Calculated properties

We ran r²SCAN+rVV10 on Cu2AuTaTe4 (space group Pma2) and found that its V/N is 27.0 Å³ per atom.
We ran r2SCAN meta-GGA on NiIrO4 (space group Cmmm) and found that its V/N is 10.2 Å³ per atom.
When B2 FeSi is calculated with isotropic Eliashberg theory in r²SCAN, the isotropic Eliashberg Tc is 0.0 K.
When the (001) surface of V2O5 (space group P4/n) is calculated with r2SCAN meta-GGA, the ionisation energy is 8.50 eV.
We ran r2SCAN meta-GGA on CrTiO3 (space group R3c) and found that its G is 99.8 GPa and its E is 261 GPa.
When WSe2 (space group P63/mmc) (temperature: 600, bands: hse06, carriers: holes, doping: 19) is calculated with r²SCAN's bands fitted to HSE06's (with spin-orbit coupling), the input bandgap (HSE06+SOC) is 1.12 eV.
We ran r2SCAN meta-GGA on HfNb4Mo (space group P-3m1) and found that its formation energy from the elements is 0.04 eV/atom.
When Au2In3Ga (space group P-4m2) is calculated with r2SCAN meta-GGA, the formation energy from the elements is -0.27 eV/atom.
When Cd2Te3I4 (space group P-3m1) is calculated with r²SCAN+D4, the G is 9 GPa and the E is 24 GPa.
We ran r²SCAN+U on TiNb6V4O14 (space group C2/c) and found that its V/N is 11.2 Å³ per atom.
When NiBe3 (space group Immm) (spin-orbit: if heavy) is calculated with anisotropic Eliashberg theory in r²SCAN, the anisotropic Eliashberg Tc (r2SCAN, with any spin-orbit correction) is 0.2 K.
We ran r2SCAN meta-GGA on Pd5CuHg3 (space group P63/mcm) and found that its G is 26 GPa and its E is 74 GPa.
We ran Boltzmann equation in r²SCAN, with Mg's mass set to 89 on YMgO2F (space group R3m) (temperature: 300, mass of: Mg, mass: 89.0) and found that its share of κ_lat due to interband phonon tunnelling at 300 K (r2SCAN, Boltzmann equation, mass substitution on one element) is 2.00 %, its four-phonon contribution to the total scattering rate of heat-carrying phonons at 300 K with one element's mass modified (BTE, r2SCAN) is 5.0 %, its mean free path above which phonons carry half of the heat at 300 K (Boltzmann transport equation, r²SCAN, altered mass for one element) is 80.8 nm, its BTE-calculated LTC along the a axis at 300 K using r2SCAN with one element assigned a different mass is 14.20 W/(m·K), its r2SCAN lattice thermal conductivity κ_lat in the b direction at 300 K from the Boltzmann transport equation with one element's mass altered is 14.20 W/(m·K) and its c-axis lattice thermal conductivity at 300 K from the Boltzmann transport equation in r2SCAN with the atomic mass of one element altered is 14.25 W/(m·K).
When the (11-20) Mg2HgSe3 surface (space group P3m1) is calculated with r2SCAN meta-GGA, the ionisation energy is 5.91 eV.
When SrAcGaTiO6 (space group P4/nmm) is calculated with PBE0, of the electrons alone, at long wavelengths, the Δn is 0.009 and the refractive index n is 2.106.
We ran perturbation theory (r²SCAN) on BeGeN2 (space group I-42d) (temperature: 300, bands: hse06, carriers: holes, doping: 19) and found that its ε∞ used in AMSET is 4.9.
When Sr3PbO4 (space group I-43m) is calculated with r²SCAN, without spin-orbit coupling, at 300 K, the electron density-of-states effective mass is 1.59 mₑ and the hole DOS mass is 0.29 mₑ.
When BeZnSb4 (space group P41) (temperature: 600, bands: hse06, carriers: electrons, doping: 19) is calculated with phonons at Γ and the response to a field (r²SCAN), the ε_static as supplied to AMSET is 12.9 and the effective energy of the polar optical phonons is 19 meV.
We ran isotropic Eliashberg theory in r²SCAN on Zr2H3Se (space group P-3m1) and found that its r2SCAN superconducting transition temperature from isotropic Eliashberg theory is 0.0 K.
When V2SnC MAX phase (space group P63/mmc) is calculated with r2SCAN meta-GGA, the formation energy from the elements is -0.39 eV/atom.
We ran GGA-PBEsol on V2CTe (space group P63/mmc) and found that its net spin moment is 0.00 Bohr magnetons per atom.
We ran HSE06 hybrid DFT on LuGeSe3 (space group P-31m) and found that its theoretical VBM–CBM gap is 1.86 eV.
When Co7Ni8Ga (space group P4/mmm) is calculated with r2SCAN meta-GGA, the mass density is 9.18 g/cm^3, the energy relative to competing phases is 28 meV/atom, the atomisation energy per atom is 4.63 eV/atom and the density of states at the Fermi level is 0.86 per eV per atom.
We ran Boltzmann equation in PET-OMat, on a structure that the potential relaxed and DFT didn't on MgNiMnO4 (space group Imma) (temperature: 300) and found that its MLIP-BTE ⟨κ_lat⟩ at 300 K is 11.18 W/(m·K), its maximum directional lattice thermal conductivity κ_lat at T = 300 K (BTE with MLIP force constants) is 14.52 W/(m·K), its lattice contribution to the thermal conductivity at 300 K, minimized over direction (Boltzmann equation, ML interatomic potential) is 9.35 W/(m·K), its ratio of maximum to minimum directional lattice thermal conductivity at 300 K from the Boltzmann transport equation with a machine learning interatomic potential is 1.55, its isotopically pure mean κL at 300 K (MLIP, BTE) is 11.38 W/(m·K) and its average phonon linewidth-to-frequency ratio at 300 K from the Boltzmann transport equation with a machine-learned interatomic potential is 1.51 %.
When Pt3WO6 (space group R-3) is calculated with r2SCAN meta-GGA, the formation energy from the elements is -0.97 eV/atom.
When RuSiSe (space group P21/c) is calculated with r2SCAN meta-GGA, the mass density is 7.00 g/cm^3 and the atomisation energy per atom is 4.92 eV/atom.
We ran HSE06 hybrid DFT on PtVO4 (space group C2/m) (temperature: 300) (remark: without scattering by spins) and found that its HSE06 BTE lattice thermal conductivity κL in the best-conducting direction at 300 K is 63.27 W/(m·K), its directionally averaged lattice thermal conductivity κL of the isotopically pure crystal at 300 K from the HSE06 phonon BTE is 34.18 W/(m·K), its lattice thermal conductivity along the a axis at 300 K from the Boltzmann transport equation with HSE06 is 23.65 W/(m·K), its lattice thermal conductivity along the b axis at 300 K from the Boltzmann transport equation with HSE06 is 63.27 W/(m·K) and its c-axis lattice thermal conductivity at 300 K from the Boltzmann transport equation with HSE06 is 15.69 W/(m·K).
When Ru2AlGe (space group Fm-3m) is calculated with r2SCAN meta-GGA, the mass density is 9.44 g/cm^3, the energy relative to competing phases is 9 meV/atom, the atomisation energy per atom is 5.52 eV/atom and the density of states at the Fermi level is 0.46 per eV per atom.
When Sr3C4N2 (space group P21/c) (temperature: 300) is calculated with Boltzmann equation in PET-MAD, on a structure that the potential relaxed and DFT didn't, the MLIP-BTE ⟨κ_lat⟩ at 300 K is 1.70 W/(m·K), the maximum directional lattice thermal conductivity κ_lat at T = 300 K (BTE with MLIP force constants) is 2.05 W/(m·K), the lattice contribution to the thermal conductivity at 300 K, minimized over direction (Boltzmann equation, ML interatomic potential) is 1.46 W/(m·K), the ratio of maximum to minimum directional lattice thermal conductivity at 300 K from the Boltzmann transport equation with a machine learning interatomic potential is 1.41, the isotopically pure mean κL at 300 K (MLIP, BTE) is 1.70 W/(m·K) and the average phonon linewidth-to-frequency ratio at 300 K from the Boltzmann transport equation with a machine-learned interatomic potential is 4.66 %.
We ran r2SCAN meta-GGA on TaW3 (space group Imma) and found that its net spin moment is 0.00 Bohr magnetons per atom.
We ran r2SCAN meta-GGA on the (10-11) Mg3InP3 surface (space group R3m) and found that its surface formation energy is 0.67 J/m^2.
We ran HSE06 hybrid DFT on BiTaO4 (space group P-1) and found that its formation energy from the elements is -2.25 eV/atom.